In-Ga-Zn oxide (amorphous, 2:1:2 metal atomic ratio), O atom (neighbours Zn at 1.97 Å (which has 4 O), In at 2.05 Å (4 O), In at 2.17 Å (6 O), Zn at 2.44 Å (5 O); 2.22 Å from the defect) at an O vacancy (charge +2; the missing O was bonded to 2 In, 1 Ga and 1 Zn; nearest metals Zn at 2.0 Å, Ga at 2.5 Å, In at 2.6 Å, In at 2.7 Å and Ga at 2.8 Å) / LAK ΔSCF on r2SCAN geometries (remark: not checked against measurements; a learned potential made the glass; without the cell's charged background, about 0.2 eV higher per unit of positive charge) / O 1s BE shift vs. mean O BE of the defect-free film: -0.02 eV
antiparallel GaSe-type AlSe/ZrS₂ heterobilayer (AlSe on top) in AbC/AccA stacking, stacking notation starts at the bottom, capitals mark anions, common in-plane lattice imposed on the layers / rev-vdW-DF2 (remark: not checked against measurements; sensitive to the choice of valence shells) / interlayer spacing d (between the facing atomic planes): 3.086 Å
hydrogen interstitial defect in amorphous In-Al-Zn oxide of metal composition In:Al:Zn = 3:1:2 / HSE (remark: a learned potential made the glass; not checked against measurements; in r2SCAN it would probably ionise first at some sites) / lowest single-hop barrier, standard deviation over sites (q = -1, H moves among the metals): 0.39 eV
Aurivillius-phase SrBi₂Ta₂O₉ in No. 36, point defect Sn_Ta / HSE (remark: this charge state isn't settled) / closest tin–oxygen distance, charge state +1: 2.01 Å / tin displacement from the lattice site in the +1 charge state: 0.06 Å / closest tin–oxygen distance, charge state -1: 2.00 Å / tin displacement from the lattice site in the -1 charge state: 0.03 Å
one fluorine atom introduced into the amorphous Ta₇₅Si₂₅ structure, single cell, bottleneck of the minimum-barrier percolating pathway, d(Ta) = 2.14, 2.17, 2.29, 2.31 Å, no zero-point correction / r²SCAN (remark: not checked against measurements; for H in metallic glasses such barriers are mostly above the measured ones; a learned potential made the glass) / activation energy Qp for permeation from gaseous F₂ on a per-atom basis: -1.07 eV
P at the coincidence interface between Mo(110) and bilayer graphene, solute density one per 1.12 nm², 16:22 coincidence cell, 6.2° rotation, graphene strained by -0.1% and -2.6% / r2SCAN+rVV10 (remark: not checked against measurements; an idealized interface, with no sites tried inside the graphene) / free-surface segregation energy from a substitutional site in bulk Mo (negative if bound) (solute on the graphene fracture surface): 3.36 eV
(Sc, W) co-doped rutile TiO₂ with 2 Sc and 1 W on Ti sites in 16 formula units, most stable of the configurations tested, unstressed, monoclinic Cm, axes as in ideal rutile with a ≤ b / GGA-PBEsol (remark: the same calculation in PBEsol on the r2SCAN+rVV10 structure missed its lab check; the rutile cell can't hold a distortion that may lower it) / ε∞ along a: 6.80 / b-axis optical permittivity: 6.80 / optical permittivity ε∞ along c: 7.92
O-deficient, Lu-doped monoclinic HfO₂ (P21/c), 6.25% of cation sites holding Lu and 1.56% of O sites empty for charge neutrality, lattice-matched to the polar phase's (111) plane under -2% biaxial strain, own minimum-energy orientation, cation disorder from a single Hf₃₀Lu₂O₆₃ SQS / r2SCAN+rVV10 (remark: the monoclinic phase is strongly distorted) / volumetric mass density: 10.161 g/cm^3 / effective phonon frequency of the polar modes: 301 1/cm
the reaction MoBr4* + SiH3* → MoBr3* + SiH3Br* on Si-terminated hexagonal MoSi2(10-11) / r2SCAN+rVV10//rev-vdW-DF2 (remark: the same calculation in rev-vdW-DF2 missed its lab check; the surface itself rearranges; the path's real top is probably higher; only an estimate, as no saddle converged; further bonds break past the saddle) / activation energy relative to the separately adsorbed reactants: 0.84 eV
one HF molecule on free-standing graphene with a six-atom hole (one ring), in its physisorption well / RPBE-D3(0) on r2SCAN+rVV10 geometries (remark: the molecule can also react with the sheet) / m_opp,max within the PAW sphere: 0.53 μ_B / largest local magnetic moment (magnitude, within the PAW sphere): 0.53 μ_B
baddeleyite-type HfO₂, Ti_Hf-Fᵢ pair, charge -2, spin 1/2, about C1 symmetry, nucleus: Hf with 7 O at 2.01 to 2.32 Å, 3.72 Å from the atom with the most spin / DD-PBE0 on HSE06 geometries (remark: hardly checked against measurements for such a metal; the isotropic part lacks core polarization) / ¹⁷⁷Hf isotropic hyperfine parameter a_iso: 8.90 MHz / ¹⁷⁷Hf dipolar HFC A_dip (A∥ = A_iso + 2A_dip): 0.50 MHz
Rh grown on Rh(100) by thermal MeCpRh(CHD)/H₂O ALD, doses: 10 Pa for 2 s then 100 Pa for 10 s, with 5 s purges, chd: 1,3-cyclohexadiene / a mean-field microkinetic model on r2SCAN+rVV10//rev-vdW-DF2 (worse than guessing on published processes) (remark: this model missed its lab check; the model has no sink for the precursor's carbon, so any that stays limits growth; saturation is unsure, as dense layers rebuild the surface) / lower limit of the ALD temperature window (scanned from 50 to 400 °C): 275 °C